Computed values

With r2SCAN on r2SCAN+rVV10 geometries, we obtain for a surface Mo atom (bonded to 2 H and 10 Mo, and to Se of the adsorbate; 0.1 Å above the adsorbate-free surface's top heavy atom) beside reacted H2Se (split into Se (on Mo) and 2 × H (on Mo)) on bare (110)-oriented molybdenum surface (surface coverage 0.89 nm⁻²) (remark: other products may be lower) a ground-state QTAIM charge of Mo of 0.40 e and a Bader charge on Mo in the core-hole state, including the charge of the hole of -0.04 e.